Simulation summary

MgNiO3 (R-3, rhombohedral) | r2SCAN+U | specific heat at constant volume at 298 K 0.655 J/(g K)
BaCa4Te5 (C2/m, monoclinic) | r2SCAN+rVV10 | specific heat at constant volume at 298 K 0.259 J/(g K)
Cu4In3AlSe8 (P1, triclinic) | r²SCAN | specific heat at constant volume at 298 K 0.301 J/(g K)
Zn2OSe (I-42d, tetragonal) | r²SCAN | specific heat at constant volume at 298 K 0.391 J/(g K)
NaYSiS4 (P21) | r²SCAN | specific heat at constant volume at 298 K 0.573 J/(g K)
Tl2P2S6 (Immm) | r²SCAN | specific heat at constant volume at 298 K 0.327 J/(g K)
CaGa4O7 (C2/c, monoclinic) | r²SCAN | specific heat at constant volume at 298 K 0.517 J/(g K)
NiGaAlO4 (Imma) | r2SCAN+U | specific heat at constant volume at 298 K 0.563 J/(g K)
Ba4MgSi2N6 (Fddd, orthorhombic) | r²SCAN | specific heat at constant volume at 298 K 0.350 J/(g K)
YAgCr2O8 (I-4, tetragonal) | r²SCAN | specific heat at constant volume at 298 K 0.518 J/(g K)
Al2CO (I-42d, tetragonal) | r²SCAN | specific heat at constant volume at 298 K 0.799 J/(g K)
Zn2NiSeO6 (C2/c, monoclinic) | r2SCAN+U | specific heat at constant volume at 298 K 0.507 J/(g K)